Simulation summary

Within DFT (PBEsol), amorphous Zr2Si (melt-quenched) (remark: a learned potential made the glass) is found to have a minimum Si–Si pair distance r_min of 2.32 Å, a minimum Si–Zr interatomic distance of 2.52 Å and a minimum Zr–Zr pair distance r_min of 2.68 Å.
Si randomly substituted for Ru in Ru (P6_3/mmc) (6.2 per 100 lattice sites) was studied in DFT (PBEsol), where its smallest nearest-neighbour separation between silicon atoms equals 2.76 Å, its shortest Si–Ru distance equals 2.53 Å and its smallest nearest-neighbour separation between ruthenium atoms equals 2.56 Å.
Within DFT (PBEsol), Ni randomly substituted for Si in Ni2Si (Pnma) (3.1 per 100 lattice sites, or 9% of the Si sites) is found to have a smallest nearest-neighbour separation between silicon atoms of 2.97 Å, a shortest Si–Ni distance of 2.23 Å and a smallest nearest-neighbour separation between nickel atoms of 2.33 Å.
Mo randomly substituted for Si in Mo5Si3 (I4/mcm) (6.2 per 100 lattice sites, or 17% of the Si sites) was studied in DFT (PBEsol), where its smallest nearest-neighbour separation between silicon atoms equals 2.39 Å, its shortest Si–Mo distance equals 2.42 Å and its smallest nearest-neighbour separation between molybdenum atoms equals 2.36 Å.
Within DFT (PBEsol), Si randomly substituted for Zr in ZrN (Fm-3m) (2.9 per 100 lattice sites, or 6% of the Zr sites) is found to have a smallest nearest-neighbour separation between silicon atoms of 2.85 Å, a shortest Si–Zr distance of 2.97 Å, a shortest Si–N distance of 1.80 Å, a smallest nearest-neighbour separation between zirconium atoms of 3.14 Å, a shortest Zr–N distance of 2.21 Å and a smallest nearest-neighbour separation between nitrogen atoms of 2.77 Å.
Within DFT (PBEsol), Mo3Si in the amorphous state (melt-quenched) (remark: not fully relaxed; a learned potential made the glass) is found to have a minimum Si–Si pair distance r_min of 2.35 Å, a minimum Si–Mo interatomic distance of 2.36 Å and a minimum Mo–Mo pair distance r_min of 2.38 Å.
Within DFT (PBEsol), Ir80Si20 in the amorphous state (melt-quenched) (remark: a learned potential made the glass) is found to have a minimum Si–Si pair distance r_min of 2.60 Å, a minimum Si–Ir interatomic distance of 2.28 Å and a minimum Ir–Ir pair distance r_min of 2.53 Å.
Si randomly substituted for W in W2N (I4_1/amd) (6.2 per 100 lattice sites, or 9% of the W sites) was studied in DFT (PBEsol) (remark: many defects may have changed form on relaxing), where its smallest nearest-neighbour separation between silicon atoms equals 2.31 Å, its shortest Si–N distance equals 1.75 Å, its shortest Si–W distance equals 2.41 Å, its smallest nearest-neighbour separation between nitrogen atoms equals 2.43 Å, its shortest N–W distance equals 2.02 Å and its smallest nearest-neighbour separation between tungsten atoms equals 2.60 Å.
Randomly placed Pt atoms on Si sites in PtSi (Pnma) (6.0 per 100 lattice sites, or 12% of the Si sites) was studied in DFT (PBEsol) (remark: the perfect host distorts too; a cell changed shape, which a film might not allow), where its smallest nearest-neighbour separation between silicon atoms equals 2.66 Å, its shortest Si–Pt distance equals 2.28 Å and its smallest nearest-neighbour separation between platinum atoms equals 2.56 Å.
Rh lattice sites left vacant at random in Rh2Si (Pnma) (6.2 per 100 lattice sites, or 9% of the Rh sites) was studied in DFT (PBEsol) (remark: the perfect host distorts too), where its smallest nearest-neighbour separation between silicon atoms equals 3.14 Å, its shortest Si–Rh distance equals 2.27 Å and its smallest nearest-neighbour separation between rhodium atoms equals 2.62 Å.